First-principles data

Compound & Space group & System & Theory & Electron affinity [eV] \\
\hline
(110) AlGaBaSe4 surface & No. 125 & outermost layer a half-occupied layer of Ba, subsurface Se, from the bulk band edges & HSE06 & 1.68 \\
(001) CuBaP2O7 surface & No. 2 & outermost layer CuPO3, subsurface O, from the bulk band edges & HSE06 & 4.23 \\